First-principles data

Calculations on GeH2 adsorbed on the bare (111) facet of Cu (adsorbed without dissociation, 1.14/nm²) with r2SCAN+rVV10 (remark: at best metastable, as a reacted form is lower in r2SCAN+rVV10) yield a shortest bond from adsorbate Ge to surface Cu of 2.41 Å, a shortest bond from adsorbate H to surface Cu of 1.66 Å and a largest change in Ge-H bond length on adsorption of 0.144 Å.

With ωB97M-V//r2SCAN+rVV10, we obtain for the etch step HBr(g) → Br (on 1 Ti) + H (on 1 O) (HBr splitting its H-Br bond, starting over Ti and O) on bare anatase TiO2 (101) slab (1.16 nm² supercell) (remark: not checked against measurements) an adsorption energy before reaction (negative if bound) of -0.44 eV and a reaction energy (from the separated reactants to the product) of -1.07 eV.

Calculations on the reaction Al(N(CH3)2)(EtCp)* → Al(EtCp)* + N(CH3)2* on Al/Co-terminated CoAl(110) with rev-vdW-DF2 yield a Al-N distance in the transition state (breaking bond) of 2.49 Å, a magnitude of the transition state's imaginary frequency (rigid slab) of 178 cm-1, a net Bader charge on the adsorbate in the transition state of 0.11 e and a zero-point correction to the forward barrier of 0.03 eV.

With transition-state theory on optB88-vdW//r2SCAN+rVV10, we obtain for TaCl5 adsorbed on bare W(110) (1.13 nm² cell) (remark: not checked against measurements) a Arrhenius activation energy of molecular desorption (250 °C) of 3.82 eV, a log10 of the rate constant of molecular desorption in s⁻¹ (150 °C) of -27.9, a log10 of the rate constant of molecular desorption in s⁻¹ (250 °C) of -19.2, a log10 of the rate constant of molecular desorption in s⁻¹ (350 °C) of -13.3 and a log10 of the rate constant of molecular desorption in s⁻¹ (450 °C) of -9.1.